| compound | symmetry | method | total magnetic moment per atom [μB/atom] |
|---|---|---|---|
| Sc2Zr2MoTc7 | R3m, No. 160 | r²SCAN | 0.00 |